Computed values

1. Al2Te2Se (Imm2, no. 44): strained cells' levels (r²SCAN, without spin-orbit coupling) electrons' deformation potential 2.6 eV
2. HgZnSe2 (R3m, no. 160): r²SCAN+rVV10 magnetic moment 0.00 μB/atom
3. Na4SnO4 (P-1), (01-1) surface: r²SCAN+rVV10 surface energy 0.69 J/m2
4. Sc2HgN (P63/mmc, no. 194): DFT (r2SCAN) magnetic moment 0.00 μB/atom